Simulation summary

Crystal, Symmetry, System, Theory, Bulk modulus [GPa]
KRbAuBr3Cl, Pm, -, PET-MAD-S 1.6 (machine-learned potential), 13
tetragonal CsRbGeBr2Cl2, I4mm, -, PBEsol, 19
tetragonal IrRuO4, P-421m, 2 + 2 superlattice, PBEsol, 293
orthorhombic Cr5Pb, Cmmm, -, MACE-MPA-0 (machine-learned potential), 126